First-principles data

Cu diffusion along the Σ19 (331)[1-10] symmetric tilt grain boundary in fcc Al | r2SCAN (remark: this method missed its lab check) | activation energy including any defect formation (along [1-10]): 0.19 eV | activation energy including any defect formation (along [11-6]): 1.32 eV | activation energy in the easiest direction minus the bulk's: -1.20 eV | activation energy in the easiest direction minus the bulk's, plus the segregation energy: -1.54 eV
atomic N adlayer on Si/Ti-terminated Ti5Si3(0001), slab cell with a surface area of 1.44 nm² | r2SCAN+rVV10//rev-vdW-DF2 (remark: not checked against measurements; the surface itself rearranges; run without spin, with rev-vdW-DF2's change with spin added; the program warned about an electronic state) | mean formation energy per adsorbate (6.3 per nm², against N2(g)): -2.56 eV | mean formation energy per adsorbate (9.0 per nm², against N2(g)): -2.15 eV | mean formation energy per adsorbate (12.5 per nm², against N2(g)): -1.92 eV
O vacancy with added NH near the interface of amorphous HfO2 on single-layer WS2, 1.1 Å deep in a-HfO2, measured from interface 1 | HSE06+D3(BJ) (remark: one site in one model; the passivant doesn't stay bonded at the defect) | net spin moment (charge state +2): 0.00 μB
amorphous InGaZnO4 with 6.9 OH per nm², band of the antisymmetric C-H stretch of CH3 bonded to C (6 modes per cell) at the reacting site after the step O-H* + Si(OEt)4 → O-Si(OEt)3* + EtOH, 1.2 nm² cell | r2SCAN+rVV10 (remark: such values missed their lab check in r2SCAN+rVV10; one small patch, and a learned potential made the glass; the product may have lower forms) | harmonic wavenumber (intensity-weighted mean): 3091 cm-1 | anharmonic wavenumber (Morse estimate): 2963 cm-1 | harmonic wavenumber with D in place of H: 2290 cm-1